DFT (PBEsol) gives As2 Cs1 K1 Na1 Rb3 in P3m1, trigonal a mean density of states in a window of roughly ±0.4 eV centred on EF of 0.601 states/eV per atom and a mixing energy relative to Rb4KNaAs2 and Cs4KNaAs2 in the P-6m2 structure of 2.924 meV per atom.
GAM gives a sheet of Mg2Al2Se3Te2 in P-3m1 (2 layers) an electron effective mass m* of 0.28 m_e.
hybrid DFT (HSE06) predicts that Al2 Fe8 Si1 (001) in C2/m, monoclinic (15.8 Å slab) has a theoretical band gap Eg of 0.00 eV.
MACE-MPA-0 (machine-learned potential) gives Al6 Co5 Cu2 Ir1 in Pm, monoclinic an average volume per atom of 13.1 Å³ per atom.
hybrid DFT (HSE06) predicts that Ir1 Mg2 Zn2 (110) in C2/c, monoclinic (8.5 Å slab) (remark: doubtful: it includes the strain energy of another functional's geometry) has a surface energy of 1.03 J/m².
optPBE-vdW predicts that Ta2 Ti1 W4 (001) in C2/m, monoclinic (21.3 Å slab) has an E_vac − EF of 4.27 eV.
hybrid DFT (HSE06) gives a (100) film of In8Se (about 11 Å thick, with Al for the outermost In) an E_vac − EF of 4.13 eV.
hybrid DFT (HSE06) gives the (0001) surface of Pd2CuSn4 in R-3m (9.0 Å film) (remark: doubtful: it includes the strain energy of another functional's geometry) a surface energy of 0.81 J/m².
WC gives ordered In0.5Ga0.5P (11-20) in R-3m, rhombohedral (9.9 Å slab) a theoretical band gap Eg of 0.68 eV. Experiment gives bulk In0.5Ga0.5P (phase not stated) a band gap of 1.8 eV.
HISS predicts that the (10-10) surface of Y3Rh2Au3 in P-62m (12.3 Å film) has a mean density of states in a window of roughly ±0.2 eV centred on EF of 0.375 states/eV per atom.
PET-MAD-S 1.6 (machine-learned potential) gives Ca1 O2 Pb3 Po2 in Imma, orthorhombic a maximum zone-centre vibrational frequency of the computational cell of 418.6 cm-1 and a mixing energy relative to Pb2OPo and Ca2OPo in the P4/nmm structure of 76.06 meV per atom.
r²SCAN+SOC gives tin substituting for bismuth in Bi1 Ge1 Se2 Y4 in P2/m, monoclinic (site fraction 1/4) a mean density of states in a window of roughly ±0.4 eV centred on EF of 0.242 states/eV per atom.